DFT results

LAK run on CrNb₃ in Fm3̄m finished: DOS within ~0.4 eV of E_F = 1.170 states/eV per atom
v2-sregTM run on AuBe₁₂ in I4/mmm, neutral beryllium vacancy (VBe) (site 2 of 3), simulation box of 52 atoms finished: DOS within ~0.4 eV of E_F = 0.216 states/eV per atom
HSE06 run on Cu₂Ni₂MoNb₃ in P4mm finished: DOS within ~0.4 eV of E_F = 0.649 states/eV per atom
HISS run on Ni2Cu7 in P-31m, neutral Ni-on-Cu antisite (next to 6 Cu and 6 Ni), 27-atom cell finished: DOS within ~0.4 eV of E_F = 0.301 states/eV per atom
SCAN+rVV10 run on epsilon-Co₃N, selenium atom occupying a nitrogen lattice site (SeN), site fraction 1/6 finished: DOS within ~0.4 eV of E_F = 0.678 states/eV per atom, spin polarization near the Fermi level = -37.56 %, total spin magnetic moment of the cell = 21.26 Bohr magnetons, largest local magnetic moment (spin contribution) = 1.276 Bohr magnetons
PBEsol run on Nb₁₃Sc₂Ta₁₅C₁₅ in Cm, short dopant–dopant distance finished: DOS within ~0.4 eV of E_F = 0.479 states/eV per atom, E_int of the pair (< 0 for attraction) = 0.148 eV
HSE06 run on RhTi₂ in I4/mmm, indium atom occupying a rhodium lattice site (InRh), In doping level: 20% finished: DOS within ~0.4 eV of E_F = 0.434 states/eV per atom
r²SCAN+SOC run on GaNbTiC in P6̄m2, tantalum atom occupying a niobium lattice site (TaNb), site fraction 1/8 finished: DOS within ~0.4 eV of E_F = 0.311 states/eV per atom